Fe3PtNi8 (Pmmm) by MACE-MPA-0 (machine-learned potential) -> E_f -0.11 eV per atom
Na2SeO4 (Fddd), neutral missing oxygen atom, simulation box of 28 atoms by DFT-r2SCAN -> mean radial shift ⟨Δr⟩ of the defect's first neighbours (negative if inward) -0.225 angstrom, maximum host-atom displacement Δr_max 0.282 angstrom
(010)-oriented TiPdSi2 surface (Pmc21), 4.8 Å thick layer by DFT-PBEsol -> specific surface energy 1.45 J/m²
SnGeSi6 (P-42m), neutral missing germanium atom, simulation box of 32 atoms by DFT-PBE -> mean radial shift ⟨Δr⟩ of the defect's first neighbours (negative if inward) -0.302 angstrom, maximum host-atom displacement Δr_max 0.552 angstrom
ScIn2AlGa2N6 (Cm) by PW91 (remark: doubtful: it includes the strain energy of another functional's geometry) -> formation energy referenced to the Cm phases of ScIn2Ga3N6 and ScIn2Al3N6 -0.441 meV atom⁻¹
(001)-oriented Al2Ge2O7 surface (C2/c), 9.1 Å thick layer by DFT-PBEsol -> specific surface energy 1.16 J/m²
In3PAsSb (P3m1) by DFT-PBEsol (remark: doubtful) -> elastic modulus C33 99.70 GPa, elastic modulus C44 21.53 GPa, Poisson's ratio ν_H in the Hill approximation 0.298, H_V (empirical estimate) 3.724 GPa
ZrTa5C6 (P-3m1), neutral C interstitial, 36-atom cell, from the pure elements by DFT-PBEsol (remark: doubtful: it includes the strain energy of another functional's geometry) -> defect formation enthalpy ΔH_f 4.13 eV
Cu2ZnSnS4 (I-4), neutral tin-on-zinc antisite, 32-atom supercell, elemental reference states by DFT-PBEsol -> defect formation enthalpy ΔH_f 2.05 eV
baddeleyite (ZrO2), (010) face, 5.2 Å thick layer by DFT-PBE -> ionisation energy 3.77 eV
Au2Al, (110) film, thickness of about 9 Å, with substitution of the outermost Al by Be by DFT-PBEsol -> theoretical bandgap energy 0.00 eV
NbWS4 (P1) by PBE+D3(BJ) -> atomic volume 17.7 Å³ per atom